Experiment gives CdS (phase not stated) an ionisation energy of 6.7 eV (single crystal, (110) face, 1x1 surface). Calculations on the (110) facet of hawleyite (CdS) (film 4.2 angstroms in thickness) with PBE yield an ionization potential (IP) of 6.0 eV.

Calculations on tetragonal CoPd2Ni2 in I4mm, tetragonal with PBEsol yield a magnetic moment per atom of 0.8 μB/atom.

Calculations on a Nb-on-W substitution (site 2 of 4) in trigonal ordered WSe1.25Te0.75 in P3m1, trigonal (site fraction 1/12) with PBE (remark: doubtful: it includes the strain energy of another functional's geometry) yield a substitution energy E_sub of -1.2 eV.

With PBE+D3(BJ), we obtain for TaMo2SnSe8 in P-6m2 a theoretical density of 7.296 g/cm^3, a ⟨dNN⟩ of 2.605 Å, a lattice parameter a of 3.392 Å, a cell length c of 25.66 Å and a mean nearest-neighbour (NN) distance of selenium for a coordination number of 3 of 2.605 Å.

Calculations on monoclinic ordered Hf0.5Ti0.5Si2 in Pm, monoclinic with LDA yield a computed E_gap of 0.0 eV.

Calculations on the Ga-I(001) surface (film 13.4 angstroms in thickness) with PBEsol (remark: doubtful) yield an electronic density of states near the Fermi level (within about 0.2 eV) of 0.218 states/eV per atom.

With LDA, we obtain for monoclinic ordered Al0.25Ga0.75As in Cm, monoclinic a theoretical density of 4.980 g/cm^3, a ⟨dNN⟩ of 2.435 Å, a lattice parameter a of 14.78 Å, a b-axis lattice constant of 3.973 Å, a cell length c of 6.873 Å and a conventional unit-cell parameter β of 117.7 °.

Calculations on a (001) slab of CoFe (approximately 8 Å thick, {110} in cubic notation, with ruthenium replacing the outermost iron) with LDA yield a magnetic moment per atom of 0.9 μB/atom.